First-principles data

1. Hf16Ti16C32N (space group Cm), no spin: r2SCAN meta-GGA density 9.12 g/cm³, cohesive energy 7.48 eV/atom, states at Fermi level 0.125 per eV per atom
2. Fe2CoPt5 (space group Pbam): r2SCAN meta-GGA bulk modulus 236 GPa